DFT results

| formula | system | functional | remark | result |
|---|---|---|---|---|
| H2S adsorbed on Si0.5Ge0.5(100)-(2×1), with one H on each dimer atom | coverage 0.82 per nm², intact | HSE06-D3//r²SCAN+rVV10 | not checked against measurements; one random arrangement of the alloy | adsorption energy, defined as E(adsorbate/surface) − E(surface) − E(free adsorbate) -0.30 eV |
| amorphous WO₃ surface bearing 4.1 OH groups per square nanometer, a model of the native oxide on W metal | reaction pyridine → C5H4N* + H* (by C-H scission), 1.46 nm² periodic slab model | r²SCAN+rVV10 | one patch of a glass that a learned potential made | interatomic distance across the newly formed H–O bond in the relaxed product 0.97 Å; interatomic distance across the newly formed C–W bond in the relaxed product 2.10 Å |
| the gas-phase dissociation BMeI → BI + CH3 | - | CCSD(T)//ωB97X-D3(BJ) | not checked against measurements | bond strength (BDE, 0 K) 2.84 eV |
| an interstitial O2 molecule in amorphous In-Ga-Zn oxide (In:Ga:Zn = 5:1:6) | at a site beside a void where it rests at charge 0 as a triplet O2 molecule, with O bonded to Zn at 2.33 Å, and O bonded to In at 2.56 Å | HSE06 (relaxed in HSE06) | a learned potential made the glass; not checked against measurements, and a related check on crystals missed; one site in one model; includes a lasting rearrangement of the glass | (1-/0) charge transition level below the CBM 0.75 eV |
| amorphous HfO2 on amorphous SiO2 (model 2) | mean line of the regular Hf atoms inside the amorphous HfO2 in a stack | PBEsol on HSE06 geometries | one small model of the interface; the frozen core made Hf's shifts 21% too large in test molecules | spread (standard deviation) of initial-state 4f core-level shifts among hafnium atoms 0.29 eV |
| m-HfO₂(001) between two TaN(001) contacts | Ta atom (bonded to 4 N at 2.12 to 2.25 Å and 1 O at 2.28 Å; in the electrode's outer plane) in a stack | PBEsol ΔSCF on r²SCAN geometries | atoms' shifts narrowly missed their lab check; one small model of the interface; the stack has a lower, rebuilt form | Ta 4f BE shift vs. TaF₅(g) (solid from E_F, gas from E_vac) -11.66 eV; Ta 4f CLS vs. mean BE inside the electrode -0.16 eV; initial-state Ta 4f binding-energy shift with respect to the average line position in the electrode interior -0.24 eV; final-state effect on the tantalum 4f binding energy relative to the average inside the electrode 0.08 eV |
| amorphous 1:2:1 indium-gallium-zinc oxide | Ga atom (neighbours O at 1.75, 1.83, 1.84 and 2.17 Å; nearest metal Ga at 2.77 Å; 2.64 Å from the defect) at an O vacancy (charge +2; the missing O was bonded to 3 Ga; nearest metals Ga at 2.5 Å, Ga at 2.6 Å, Ga at 2.8 Å, Zn at 3.5 Å and Ga at 3.6 Å) | r2SCAN | such values missed their lab check; a learned potential made the glass; includes a lasting rearrangement of the glass | ⁷¹Ga C_Q 45.3 MHz; η_Q 0.39 |
| CH₃CH₂CHC on Ir(211) | - | rev-vdW-DF2 | - | net charge of the adsorbed species by Bader analysis -0.31 e; work function shift on adsorption at 1 adsorbate per 1.09 nm² -0.58 eV; highest harmonic vibrational frequency of the adsorbate 3022 cm-1 |